Simulation summary

Q: What does DFT (r2SCAN) give for Ti6V2FePt3N3 (C2/m)?
A: The density ρ is 9.087 g/cc, the mean nearest-neighbour distance is 2.138 Å, the a is 9.696 Å, the b is 5.821 Å, the lattice constant c is 6.953 Å and the angle between the a and c axes of the conventional cell is 93.13 deg.

Task: estimate the DFT (r2SCAN) result for tetragonal Al$_2$W$_2$MoTa$_3$ (I4mm).
Answer: density ρ 13.36 g/cc, mean nearest-neighbour distance 2.771 Å, a 4.697 Å, lattice constant c 11.95 Å, mean nearest-neighbour (NN) distance of tantalum for a coordination number of 14 2.969 Å and mean nearest-neighbour (NN) distance of molybdenum for a coordination number of 14 2.959 Å